Calculated properties

Calculations on La4Ti3O12 (R-3) (-3% biaxial strain in the (11-20) plane, other dimensions held) with PBEsol yield a directionally averaged hole effective mass (harmonic mean) of 1.095 m_e and a mean biaxial stress (tension positive) of -13.30 GPa.
With optB88-vdW, we obtain for CBr4N2S3 (Pna21) a directionally averaged hole effective mass (harmonic mean) of 2.912 m_e.